## transition state of the gas-phase ligand metathesis of PtF₆ with BCl₃ yielding PtClF₅ and BCl₂F, step 2 of 2 on the triplet surface
ωB97X-D3(BJ) results
d(Pt–F) for the bond broken by the reaction: 2.55 angstrom
Mayer bond order for the platinum–fluorine bond that undergoes cleavage in the reaction: 0.08
d(B–Cl) for the bond broken by the reaction: 4.24 angstrom
Mayer bond order for the boron–chlorine bond that undergoes cleavage in the reaction: 0.00
platinum–chlorine distance for the bond that the reaction forms: 3.09 angstrom
Mayer bond order of the Pt–Cl bond formed in the reaction: 0.17

## ligand redistribution PtF₆(g) + SiH₂Cl₂(g) → PtClF₅(g) + SiH₂ClF(g)
ωB97X-D3(BJ) results
first reactant's reacting Pt–F bond length: 1.82 angstrom
Mayer bond order (MBO) of the reactive Pt–F bond in the first reactant: 0.93
Hirshfeld stockholder charge of the first reactant's platinum atom: 1.05 e
r(Si-Cl) for the reacting bond of reactant 2: 2.04 angstrom
Si–Cl Mayer bond order in the second reactant (reacting bond): 1.18
Si Hirshfeld charge (reactant 2): 0.35 e

## ligand redistribution PtF₆(g) + SiH(CH₃)₃(g) → PtHF₅(g) + SiF(CH₃)₃(g)
ωB97X-D3(BJ) results
first reactant's reacting Pt–F bond length: 1.82 angstrom
Mayer bond order (MBO) of the reactive Pt–F bond in the first reactant: 0.93
Hirshfeld stockholder charge of the first reactant's platinum atom: 1.05 e
r(Si-H) for the reacting bond of reactant 2: 1.49 angstrom
Si–H Mayer bond order in the second reactant (reacting bond): 0.94
Si Hirshfeld charge (reactant 2): 0.36 e